Q: What does r2SCAN give for Mn3 Ru1 Sc2 (No. 12)?
A: The Curie point is 586 K, the magnetic ordering temperature in the mean-field approximation is 1110 K, the Curie-Weiss temperature θ<sub>CW</sub> is -1200 K, the magnon bandwidth is 318 meV, the quadratic spin-wave dispersion coefficient is 860 meV Å² and the magnetic exchange stiffness (A<sub>ex</sub>) is 8.7 pJ/m.

Q: What does r2SCAN give for cubic double perovskite strontium aluminum niobate (at 600 kelvin)?
A: The median phonon mean free path for heat conduction is 2.0 nm, the median speed of heat-carrying phonons is 3.6 km s⁻¹ and the median lifetime of heat-carrying phonons is 0.52 ps.